{"compound": "orthorhombic V2Pt3", "space_group": "Immm", "method": "r2SCAN meta-GGA", "magnetic moment per atom [Bohr magnetons per atom]": 0.00}